DFT results

We ran r²SCAN+rVV10 on the reaction aniline → NHPh* + H* (by N-H scission, opening one of the surface's Si-O bonds) on a-SiO2 slab with 4.1 surface OH per nm² (cell footprint 1.45 nm²) (remark: this method missed its lab check on barriers; one patch of a glass that a learned potential made; the slab has a lower form) and found that its ETS − EIS, with the adsorbed state as initial state (IS) is 1.82 eV and its transition-state level, with the zero of energy at the separated reactants is 0.69 eV.
When the etch step (*N)2(*NH)SiF + H2O(g) → (*N)2SiF(OH)···*NH2 (H2O adding across the Si-N back bond (to *NH); biaxially strained by +4%) on β-Si3N4(0001) with 6.0 NH2 and 6.0 NH per nm² (1.62 nm² cell) is calculated with HSE06-D3(BJ)//r²SCAN+rVV10 (remark: r2SCAN+rVV10 missed its lab check on barriers), the E(TS) − E(adsorbed reactants) is 1.56 eV, the transition-state energy minus the sum of the isolated reactant energies is 1.15 eV and the Ea,rev is 0.61 eV.
When the reaction B2H6 → B2H5* + H* on bare Ge(100), with buckled dimers (p(2×2)) (1.28 nm² cell) is calculated with r²SCAN+rVV10 (remark: this method missed its lab check on barriers; a lower path may exist; other bonds change too), the ETS − EIS, with the adsorbed state as initial state (IS) is 0.55 eV and the transition-state level, with the zero of energy at the separated reactants is 0.18 eV.
We ran PBE0-D3(BJ) on r²SCAN+rVV10 geometries on the reaction Si-O + H2O → Si-OH + H-O of one molecule with one Si-O bond in amorphous phase of Y2Si2O7 (at one 1.62 Å bond chosen for a low-energy saddle point, where the Si under attack has 4 O neighbours and the leaving O has 1 Si and 2 Y, its other bonds lying at 94° and 126° to this one) (remark: barely checked against measurements; a learned potential made the glass; other bonds change too; probably about 0.2 eV too low, to judge by coupled cluster on molecules; the search is unsure in glasses with a metal; includes the molecule's move from another atom, where it may react more easily; the attacked bond doesn't fully break) and found that its energy barrier relative to the most stable pre-reaction complex at the bond is 1.29 eV.
When the reaction C4H12NSi* + H2O → C4H13NOSi + H* at a full inhibitor layer of bis(dimethylamino)dimethylsilane (bound by SiMe2(NMe2)2 + H* → SiC4H12N* + C2H7N; 1.8 per nm²) on a-Al2O3 slab with 7.2 surface OH per nm² (cell footprint 1.11 nm²) is calculated with optB88-vdW//r²SCAN+rVV10 (remark: r2SCAN+rVV10 missed its lab check on layers' densities and losses; a higher saddle may lie on the way; one patch of a glass that a learned potential made; the slab has a lower form), the ETS − EIS, with the adsorbed state as initial state (IS) is 1.81 eV and the transition-state level, with the zero of energy at the separated reactants is 1.04 eV.
We ran ωB97M-V//r²SCAN+rVV10 on the reaction OH* + EtSH → SEt* + H2O (EtSH = ethanethiol) on amorphous HfO2 with 6.7 OH per nm² (1.19 nm² cell) (remark: r2SCAN+rVV10 missed its lab check on barriers; an approximate top, which may be no true saddle; one patch of a glass that a learned potential made) and found that its ETS − EIS, with the adsorbed state as initial state (IS) is 0.61 eV and its transition-state level, with the zero of energy at the separated reactants is -0.40 eV.
When the reaction O-H* + MoO2Cl2 → O-MoO2Cl* + HCl (first ligand exchange) on GaN(0001), with OH on three in four of the top Ga atoms and H2O on the rest (cell cross-section 1.05 nm² parallel to the surface) is calculated with rev-vdW-DF2//r²SCAN+rVV10 (remark: r2SCAN+rVV10 missed its lab check on barriers; a higher saddle may lie on the way; a lower path may exist; other bonds change too; the polar slab has an unscreened field), the surface reaction barrier from the adsorbed reactant, E_act is 1.57 eV, the ΔE‡ measured from the infinitely separated reactants is 0.64 eV, the reverse reaction barrier relative to the adsorbed product state is 1.04 eV and the overall activation energy, largest rise from any state to a later one, with desorption included is 1.57 eV.
We ran rev-vdW-DF2//r²SCAN+rVV10 on the reaction H* + H* → H2(g) (recombinative desorption) with one atom from each of two neighbouring top atoms that aren't dimerised (SiH-H and SiH-H) on H-terminated Si(001)-(2×1) under +3.0% in-plane strain (cell cross-section 2.51 nm² parallel to the surface) (remark: r2SCAN+rVV10 missed its lab check on barriers; a lower path may exist) and found that its barrier height is 2.62 eV and its reverse reaction barrier relative to the adsorbed product state is 2.42 eV.
When the reaction Cl* + H* → HCl(g) (recombinative desorption) at neighbouring atoms of two dimers in one row (Si-Cl and Si-H) on otherwise uncovered Si(001)-2×1 surface, one As atom buried just below the reacting site (cell cross-section 2.36 nm² parallel to the surface) is calculated with r²SCAN+rVV10 (remark: this method missed its lab check on barriers; no saddle was found), the barrier height is 2.92 eV.
When the reaction HexSH → SH* + C6H13* (HexSH = hexanethiol) on bare Cu(111) (0.88 nm² cell) is calculated with RPBE//r²SCAN+rVV10 (remark: r2SCAN+rVV10 missed its lab check on barriers; crowded by its periodic images), the ETS − EIS, with the adsorbed state as initial state (IS) is 1.07 eV and the transition-state level, with the zero of energy at the separated reactants is 1.44 eV.
When the etch step CF3I(g) → CF3 (on 1 O and 1 Zr) + I (on 2 Zr) (CF3I breaking its C-I bond) on bare monoclinic ZrO2(-111) (1.33 nm² cell) is calculated with HSE06-D3(BJ)//r²SCAN+rVV10 (remark: not checked against measurements), the E(TS) − E(adsorbed reactants) is 2.06 eV, the transition-state energy minus the sum of the isolated reactant energies is 1.30 eV, the Ea,rev is 4.43 eV and the effective barrier (largest energy rise from an earlier to a later state along the pathway) is 2.06 eV.
We ran RPBE//r²SCAN+rVV10 on the etch step *MoO + *O → MoO2(g) (the Mo is an adatom, and takes O from the terrace) on O-covered Mo(110) (3.6 O atoms per nm² on the terrace) (simulation cell with a 1.12 nm² cross-section parallel to the surface) (remark: not checked against measurements) and found that its activation energy barrier is 0.33 eV and its activation energy of the reverse reaction, measured from the adsorbed products is 0.44 eV.
When the reaction SiH3Cl(g) → SiH3* + Cl* (dissociative adsorption; SiH3 goes to the Ge atom and Cl to the Si atom) at the two atoms of one dimer (bare Si and bare Ge) on 2×1-reconstructed Si(001), otherwise H-terminated (cell cross-section 2.36 nm² parallel to the surface) is calculated with HSE06-D3(BJ)//r²SCAN+rVV10 (remark: r2SCAN+rVV10 missed its lab check on barriers), the surface reaction barrier from the adsorbed reactant, E_act is 0.19 eV, the ΔE‡ measured from the infinitely separated reactants is -0.34 eV, the Ea,rev is 1.98 eV and the overall reaction barrier, maximum energy rise from any state to a subsequent state is 0.19 eV.
We ran HSE06-D3(BJ)//r²SCAN+rVV10 on the reaction AsH3(g) → AsH2* + H* (dissociative adsorption) at the two atoms of one dimer (bare Si and bare Si) on clean Si(001)-(2×1) surface with a nearby Ga atom in the nearest equivalent top site without a bond to the reaction site (cell cross-section 2.36 nm² parallel to the surface) (remark: r2SCAN+rVV10 missed its lab check on barriers) and found that its surface reaction barrier from the adsorbed reactant, E_act is 0.60 eV, its ΔE‡ measured from the infinitely separated reactants is -0.47 eV and its Ea,rev is 2.12 eV.
We ran RPBE//r²SCAN+rVV10 on the etch step (*NH)2(*O)Si(OH) + HF(g) → (*NH)2(*O)SiF + H2O(g) (HF replacing OH) on amorphous Si2N2O with 1.7 NH2, 3.4 OH and 3.4 NH per nm² (at the Si that starts bonded to O at 1.62, O at 1.66, N at 1.70 and N at 1.73 Å, whose 1.62 Å bond breaks, 1.18 nm² cell) (remark: r2SCAN+rVV10 missed its lab check on barriers; its edge-sharing tetrahedra may be unusually reactive; one patch of a glass that a learned potential made; one site of one small amorphous model; the surface is metastable, as it has a lower form) and found that its E(TS) − E(adsorbed reactants) is 1.37 eV, its transition-state energy minus the sum of the isolated reactant energies is 1.10 eV and its activation energy of the reverse reaction starting from the adsorbed products is 1.59 eV.
We ran RPBE//r²SCAN+rVV10 on the etch step *AlF + *N + HF(g) + H2O(g) → *AlF-F + *N-H + H2O(g) (HF splitting its H-F bond over AlF and N, with H2O as the proton's relay) on AlN(10-10) with all outermost Al and N atoms singly capped by F and H respectively (computational cell spanning 0.93 nm² in the surface plane) (remark: not checked against measurements) and found that its E(TS) − E(adsorbed reactants) is 2.99 eV, its transition-state energy minus the sum of the isolated reactant energies is 2.47 eV and its activation energy of the reverse reaction starting from the adsorbed products is 0.44 eV.